Q: What does DFT (r2SCAN) give for cubic Mn3CaC4 (space group P-43m)?
A: The heat of formation is 0.50 eV/atom.

Task: estimate the DFT (r2SCAN) result for Re2BeSi3 (space group P3112).
Answer: heat of formation -0.40 eV/atom

Task: estimate the r²SCAN+rVV10 result for CdMnI4 (space group Cm).
Answer: heat of formation -0.71 eV/atom

Q: What does DFT (r2SCAN) give for cubic AlCsO2 (space group Fd-3m)?
A: The heat of formation is -2.77 eV/atom.

Q: What does DFT (r2SCAN) give for cubic AlCuCs2F6 (space group Fm-3m)?
A: The heat of formation is -2.97 eV/atom.

Q: What does DFT-PBE give for tetragonal Ir4ErB4 (space group P42/n)?
A: The heat of formation is -0.54 eV/atom.

Task: estimate the DFT (r2SCAN) result for orthorhombic PdYC2 (space group Amm2) (no spin).
Answer: heat of formation -0.26 eV/atom

Task: estimate the DFT (r2SCAN) result for hexagonal CuPmSi (space group P63/mmc).
Answer: heat of formation -0.70 eV/atom

Task: estimate the DFT (r2SCAN) result for triclinic Ti2BaSe4 (space group P-1).
Answer: heat of formation -1.64 eV/atom

Q: What does DFT (r2SCAN) give for orthorhombic Ti2HfB4 (space group Immm)?
A: The heat of formation is -0.96 eV/atom.

Q: What does r²SCAN+rVV10 give for monoclinic Rh3MnS6 (space group P21)?
A: The heat of formation is -0.67 eV/atom.

Q: What does hybrid DFT (HSE06) give for tetragonal ordered K1.25Na0.75O (space group P-42m)?
A: The heat of formation is -1.00 eV/atom.

Q: What does hybrid DFT (HSE06) give for spinel Cr2MnS4?
A: The heat of formation is -1.14 eV/atom.

Q: What does r²SCAN+U give for tetragonal TcCrO4 (space group I41md)?
A: The heat of formation is -1.98 eV/atom.

Q: What does DFT (r2SCAN) give for rhombohedral MgPb2TeO6 (space group R3)?
A: The heat of formation is -1.62 eV/atom.

Q: What does r²SCAN+rVV10 give for orthorhombic MnSeO4 (space group Cmcm)?
A: The heat of formation is -1.23 eV/atom.